Simulation summary

r2SCAN+rVV10 run on hydrogen-free a-SiOC containing 9 at.% carbon (Si42C10O64 cell), reaction Si-O + HBr → Si-Br + H-O of one molecule with one Si-O bond, in the cleavage product of one 1.65 Å bond selected for a low saddle-point energy, between the attacked Si (bonded to 3 O, 1 C) and the leaving O (bonded to 2 Si, bond angle 92°) (remark: the glass is a bond-switching model) finished: net Bader charge of the silicon atom under attack = 2.97 e, partial charge (Bader) on the leaving O = -1.46 e, Bader charge of the bromine from the molecule = -0.65 e, net Bader charge on the transferring H = 0.66 e
r2SCAN+rVV10 run on amorphous SiO2 with one OH group to six Si (modelled as Si36O75H6), reaction Si-OH + CH3OH → Si-OCH3 + H2O of one molecule with one Si-OH bond, at one 1.61 Å bond picked as typical, with the attacked Si bonded to 4 O, and the leaving O to 1 H and 1 Si at an angle of 123° to the bond, with the molecule beside it, before it reacts (remark: the glass is a bond-switching model; other bonds change too) finished: net Bader charge of the silicon atom under attack = 3.26 e, partial charge (Bader) on the leaving O = -1.46 e, Bader charge of the oxygen from the molecule = -1.28 e, net Bader charge on the transferring H = 0.68 e
r2SCAN+rVV10 run on amorphous Hf2Si2O5N2 network, reaction Si-O + HBr → Si-Br + H-O of one molecule with one Si-O bond, at one 1.6 Å bond picked for a low transition state and for a low product, with the attacked Si bonded to 3 O and 1 N, and the leaving O to 1 Si and 1 Hf at an angle of 137° to the bond, before the molecule comes (remark: a learned potential made the glass) finished: net Bader charge of the silicon atom under attack = 3.18 e, partial charge (Bader) on the leaving O = -1.48 e
r2SCAN+rVV10 run on amorphous SiOCN containing 11 atomic percent hydrogen (modeled as Si40O40N18C10H14), reaction Si-N + CH3OH → Si-OCH3 + H-N of one molecule with one Si-N bond, initial state with the molecule adjacent, representative 1.74 Å bond, attacked Si with 2 O + 2 N neighbours, leaving N with 3 Si neighbours at 107° and 124° to the bond (remark: the glass is a bond-switching model) finished: net Bader charge of the silicon atom under attack = 3.17 e, partial charge (Bader) on the leaving N = -2.32 e, Bader charge of the oxygen from the molecule = -1.19 e, net Bader charge on the transferring H = 0.63 e
r2SCAN+rVV10 run on densified SiO2 glass, reaction Si-O + HCl → Si-Cl + H-O of one molecule with one Si-O bond, product state for one 1.65 Å Si–O bond chosen for a low-energy transition state, attacked Si bonded to 4 O, leaving O bonded to 2 Si with a bond angle of 116° (remark: the glass is a bond-switching model) finished: net Bader charge of the silicon atom under attack = 3.20 e, partial charge (Bader) on the leaving O = -1.48 e, Bader charge of the chlorine from the molecule = -0.75 e, net Bader charge on the transferring H = 0.67 e
r2SCAN+rVV10 run on hydrogenated amorphous silicon carbon nitride (SiCN:H) with 21 at.% H (model composition Si46N32C26H28), reaction Si-H + HBr → Si-Br + H2 of one molecule with one Si-H bond, at one 1.49 Å bond picked as typical, with the attacked Si bonded to 1 H, 1 N and 2 C, and the leaving H to 1 Si, in the product (remark: the glass is a bond-switching model) finished: net Bader charge of the silicon atom under attack = 2.79 e, Bader charge of the bromine from the molecule = -0.69 e
r2SCAN+rVV10 run on borosilicate glass with four B to 15 Si (modelled as Si30B8O72), reaction Si-O + NH3 → Si-NH2 + H-O of one molecule with one Si-O bond, at one 1.61 Å bond picked as typical, with the attacked Si bonded to 4 O, and the leaving O to 2 Si at an angle of 148° to the bond, with the molecule beside it, before it reacts (remark: the glass is a bond-switching model) finished: net Bader charge of the silicon atom under attack = 3.28 e, partial charge (Bader) on the leaving O = -1.64 e, Bader charge of the nitrogen from the molecule = -1.17 e, net Bader charge on the transferring H = 0.40 e
r2SCAN+rVV10 run on amorphous La2Si2O7 network, reaction Si-O + HF → Si-F + H-O of one molecule with one Si-O bond, at one 1.64 Å bond picked for a low product, with the attacked Si bonded to 4 O, and the leaving O to 1 Si and 2 La at angles of 96° and 108° to the bond, before the molecule comes (remark: a learned potential made the glass) finished: net Bader charge of the silicon atom under attack = 3.20 e, partial charge (Bader) on the leaving O = -1.52 e
r2SCAN+rVV10 run on amorphous SiC:H dielectric whose H atomic fraction is 42% (represented by Si40C44H60), reaction Si-CH3 + H2S → Si-SH + CH4 of one molecule with one Si-CH3 bond, one 1.86-Å bond chosen as typical, the Si under attack bonded to 4 C, the departing C to 3 H and 1 Si at 107°, 113° and 114° to that bond, in the reacted structure (remark: the glass is a bond-switching model) finished: net Bader charge of the silicon atom under attack = 2.69 e, Bader charge of the sulfur from the molecule = -0.69 e
r2SCAN+rVV10 run on amorphous ZrSiO4, reaction Si-O + H2 → Si-H + H-O of one molecule with one Si-O bond, at one 1.61 Å bond picked for a low transition state, with the attacked Si bonded to 4 O, and the leaving O to 1 Si and 1 Zr at an angle of 126° to the bond, at the transition state (remark: a learned potential made the glass; other bonds change too; the attacked bond doesn't fully break) finished: net Bader charge of the silicon atom under attack = 3.22 e, partial charge (Bader) on the leaving O = -1.47 e, QTAIM charge of the molecule's attacking H atom = -0.52 e, net Bader charge on the transferring H = 0.69 e